r²SCAN with HSE06's shift predicts that H₄₀N₃₀B₂₀Si₁₀ glass (2.261 g/cc) (remark: a learned potential made the glass; this method failed a lab check: refractive index) has a n(633 nm) of 2.036. r²SCAN with HSE06's shift gives N₃₇C₃₅Si₂₈ glass (3.314 g/cc) (remark: a learned potential made the glass; this method failed a lab check: refractive index) a n(633 nm) of 2.418. r²SCAN with HSE06's shift gives 85.2ZnO–9.3In₂O₃–5.5SiO₂ glass (mol%) (remark: a learned potential made the glass) a n(633 nm) of 2.058. r²SCAN with HSE06's shift predicts that 77.3ZnO–22.7Ga₂O₃ glass (mol%) (remark: a learned potential made the glass) has a n(633 nm) of 1.960.